Relaxed structures from a DFT study of Au on Ag's site at the 1/2⟨110⟩ edge dislocation in Ag (Fm-3m)

They can include metastable forms and reference structures, such as a clean host or a free molecule. Learned potentials proposed many of the starting structures, and made any amorphous part.

The defect in the perfect supercell (Ag287Au), relaxed in PBEsol with the first 48 atoms held:
288
Lattice="22.9323 0 0 11.4661 21.0646 0 0 0 9.93" pbc="T T T"
Ag 5.733 7.022 0
Ag 8.6 7.022 0
Ag 11.466 7.022 0
Ag 14.333 7.022 0
Ag 10.033 2.341 0.828
Ag 18.633 9.362 0.828
Ag 21.499 9.362 0.828
Ag 24.366 9.362 0.828
Ag 21.499 16.384 0.828
Ag 8.6 4.681 1.655
Ag 11.466 4.681 1.655
Ag 20.066 11.703 1.655
Ag 22.932 11.703 1.655
Ag 10.033 0 2.483
Ag 7.166 7.022 2.483
Ag 10.033 7.022 2.483
Ag 12.899 7.022 2.483
Ag 21.499 14.043 2.483
Ag 17.199 9.362 3.31
Ag 20.066 9.362 3.31
Ag 22.932 9.362 3.31
Ag 25.799 9.362 3.31
Ag 10.033 4.681 4.138
Ag 21.499 11.703 4.138
Ag 5.733 7.022 4.965
Ag 8.6 7.022 4.965
Ag 11.466 7.022 4.965
Ag 14.333 7.022 4.965
Ag 10.033 2.341 5.793
Ag 18.633 9.362 5.793
Ag 21.499 9.362 5.793
Ag 24.366 9.362 5.793
Ag 21.499 16.384 5.793
Ag 8.6 4.681 6.62
Ag 11.466 4.681 6.62
Ag 20.066 11.703 6.62
Ag 22.932 11.703 6.62
Ag 10.033 0 7.448
Ag 7.166 7.022 7.448
Ag 10.033 7.022 7.448
Ag 12.899 7.022 7.448
Ag 21.499 14.043 7.448
Ag 17.199 9.362 8.275
Ag 20.066 9.362 8.275
Ag 22.932 9.362 8.275
Ag 25.799 9.362 8.275
Ag 10.033 4.681 9.103
Ag 21.499 11.703 9.103
Ag 0.001 0 0.001
Ag 2.866 0 0
Ag 5.733 0 0.001
Ag 8.6 0 0.001
Ag 11.466 0 0
Ag 14.333 0 0
Ag 17.199 0 0
Ag 20.066 0.002 0.001
Ag 17.199 7.022 0
Ag 20.066 7.022 0
Ag 22.932 7.022 0.001
Ag 25.799 7.022 0
Ag 8.599 14.044 0.001
Ag 11.467 14.044 0.001
Ag 14.334 14.042 0
Ag 17.2 14.043 0
Ag 20.066 14.043 0
Ag 22.932 14.043 0
Ag 25.798 14.043 0.001
Ag 28.664 14.042 0
Ag 1.432 2.338 0.827
Ag 4.3 2.341 0.828
Ag 7.166 2.341 0.828
Ag 12.899 2.341 0.828
Ag 15.766 2.341 0.828
Ag 18.633 2.339 0.827
Ag 21.499 2.341 0.828
Ag 7.166 9.362 0.828
Ag 10.033 9.362 0.828
Ag 12.9 9.362 0.828
Ag 15.766 9.362 0.828
Ag 27.232 9.362 0.828
Ag 10.034 16.384 0.828
Ag 12.904 16.38 0.83
Ag 15.768 16.384 0.828
Ag 18.633 16.384 0.828
Ag 24.365 16.384 0.828
Ag 27.23 16.384 0.828
Ag 30.094 16.38 0.831
Ag 2.866 4.68 1.655
Ag 5.733 4.681 1.655
Ag 14.333 4.681 1.655
Ag 17.2 4.68 1.655
Ag 20.066 4.681 1.655
Ag 22.932 4.681 1.655
Ag 8.6 11.703 1.655
Ag 11.466 11.703 1.655
Ag 14.333 11.702 1.655
Ag 17.2 11.703 1.655
Ag 25.799 11.703 1.655
Ag 28.665 11.703 1.655
Ag 11.467 18.724 1.657
Ag 14.332 18.724 1.657
Ag 17.199 18.725 1.655
Ag 20.066 18.724 1.655
Ag 22.932 18.724 1.656
Ag 25.799 18.724 1.655
Ag 28.666 18.724 1.657
Ag 31.531 18.725 1.658
Ag 1.433 0 2.483
Ag 4.3 0 2.483
Ag 7.167 0 2.483
Ag 12.899 0 2.483
Ag 15.766 0 2.483
Ag 18.633 0.001 2.483
Ag 21.499 0.004 2.488
Ag 4.3 7.021 2.482
Ag 15.766 7.021 2.482
Ag 18.632 7.021 2.483
Ag 21.499 7.021 2.483
Ag 24.366 7.022 2.483
Ag 10.033 14.046 2.481
Ag 12.9 14.042 2.484
Ag 15.767 14.043 2.483
Ag 18.633 14.043 2.483
Ag 24.366 14.043 2.483
Ag 27.232 14.043 2.483
Ag 30.098 14.042 2.484
Ag 2.867 2.341 3.31
Ag 5.733 2.341 3.311
Ag 8.6 2.341 3.311
Ag 11.466 2.341 3.311
Ag 14.332 2.341 3.31
Ag 17.199 2.341 3.31
Ag 20.065 2.342 3.311
Ag 22.933 2.342 3.312
Ag 5.733 9.362 3.31
Ag 8.6 9.362 3.31
Ag 11.466 9.363 3.311
Ag 14.333 9.362 3.31
Ag 11.467 16.383 3.309
Ag 14.334 16.384 3.312
Ag 17.2 16.384 3.311
Ag 20.066 16.384 3.31
Ag 22.932 16.384 3.311
Ag 25.798 16.384 3.311
Ag 28.664 16.384 3.312
Ag 31.531 16.384 3.309
Ag 4.3 4.681 4.138
Ag 7.166 4.681 4.138
Ag 12.899 4.681 4.138
Ag 15.766 4.681 4.138
Ag 18.632 4.682 4.138
Ag 21.499 4.681 4.139
Ag 24.366 4.682 4.138
Ag 7.166 11.702 4.138
Ag 10.033 11.704 4.137
Ag 12.9 11.702 4.138
Ag 15.766 11.703 4.138
Ag 18.633 11.702 4.138
Ag 24.366 11.702 4.138
Ag 27.232 11.703 4.138
Ag 12.897 18.724 4.138
Ag 15.766 18.724 4.138
Ag 18.633 18.724 4.138
Ag 21.499 18.724 4.138
Ag 24.365 18.724 4.138
Ag 27.232 18.725 4.138
Ag 30.101 18.725 4.138
Ag 32.965 18.724 4.138
Ag 0.001 0.001 4.967
Ag 2.868 0.001 4.964
Ag 5.734 0 4.965
Ag 8.6 0 4.965
Ag 11.466 0 4.966
Ag 14.332 0 4.965
Ag 17.198 0 4.964
Ag 20.065 0.001 4.966
Ag 17.199 7.022 4.965
Ag 20.066 7.022 4.965
Ag 22.932 7.022 4.965
Ag 25.799 7.022 4.965
Ag 8.599 14.042 4.965
Ag 11.467 14.042 4.965
Ag 14.333 14.043 4.966
Ag 17.2 14.043 4.965
Ag 20.066 14.043 4.965
Ag 22.932 14.043 4.965
Ag 25.799 14.043 4.965
Ag 28.665 14.043 4.966
Ag 1.434 2.342 5.792
Ag 4.3 2.341 5.793
Ag 7.166 2.341 5.793
Ag 12.899 2.341 5.793
Ag 15.765 2.341 5.793
Ag 18.631 2.342 5.792
Ag 21.498 2.338 5.795
Ag 7.166 9.362 5.793
Ag 10.033 9.363 5.793
Ag 12.9 9.362 5.793
Ag 15.766 9.363 5.793
Ag 27.232 9.363 5.793
Ag 10.033 16.38 5.788
Ag 12.899 16.383 5.793
Ag 15.766 16.384 5.793
Ag 18.633 16.384 5.793
Ag 24.365 16.384 5.793
Ag 27.232 16.384 5.793
Ag 30.099 16.384 5.793
Ag 2.867 4.682 6.621
Ag 5.733 4.681 6.62
Ag 14.332 4.681 6.62
Ag 17.199 4.682 6.62
Ag 20.066 4.681 6.621
Ag 22.932 4.681 6.62
Ag 8.6 11.703 6.62
Ag 11.466 11.703 6.62
Ag 14.332 11.704 6.621
Ag 17.199 11.703 6.62
Ag 25.799 11.703 6.62
Ag 28.666 11.704 6.621
Ag 11.466 18.724 6.62
Ag 14.332 18.725 6.62
Ag 17.199 18.724 6.621
Ag 20.066 18.724 6.621
Ag 22.933 18.724 6.621
Ag 25.799 18.724 6.621
Ag 28.666 18.725 6.62
Ag 31.531 18.724 6.62
Ag 1.438 0.004 7.445
Ag 4.302 0.001 7.448
Ag 7.167 0 7.448
Ag 12.899 0 7.448
Ag 15.764 0 7.448
Ag 18.628 0.004 7.445
Ag 21.499 0 7.448
Ag 4.3 7.022 7.447
Ag 15.766 7.022 7.448
Ag 18.632 7.022 7.448
Ag 21.499 7.021 7.448
Ag 24.366 7.022 7.448
Ag 10.033 14.043 7.448
Ag 12.898 14.045 7.449
Ag 15.766 14.043 7.448
Ag 18.633 14.043 7.448
Ag 24.366 14.043 7.448
Ag 27.232 14.044 7.448
Ag 30.1 14.046 7.449
Ag 2.867 2.342 8.276
Ag 5.734 2.341 8.275
Ag 8.6 2.341 8.275
Ag 11.466 2.341 8.276
Ag 14.332 2.341 8.276
Ag 17.198 2.342 8.275
Ag 20.065 2.341 8.275
Ag 22.933 2.34 8.276
Ag 5.733 9.363 8.275
Ag 8.6 9.362 8.275
Ag 11.466 9.363 8.275
Ag 14.333 9.363 8.275
Ag 11.466 16.382 8.275
Ag 14.333 16.384 8.276
Ag 17.2 16.384 8.276
Ag 20.066 16.384 8.276
Ag 22.933 16.384 8.275
Ag 25.799 16.384 8.275
Ag 28.666 16.384 8.276
Ag 31.531 16.383 8.275
Ag 4.3 4.682 9.103
Ag 7.167 4.681 9.103
Ag 12.899 4.681 9.103
Ag 15.766 4.681 9.103
Ag 18.633 4.681 9.103
Ag 21.499 4.681 9.103
Ag 24.365 4.681 9.103
Ag 7.167 11.703 9.103
Ag 10.033 11.703 9.103
Ag 12.899 11.703 9.103
Ag 15.766 11.703 9.103
Ag 18.633 11.702 9.102
Ag 24.365 11.703 9.103
Ag 27.232 11.703 9.102
Ag 12.901 18.724 9.103
Ag 15.763 18.724 9.103
Ag 18.631 18.724 9.103
Ag 21.499 18.724 9.103
Ag 24.367 18.724 9.103
Ag 27.235 18.724 9.103
Ag 30.098 18.725 9.104
Au 32.965 18.724 9.104
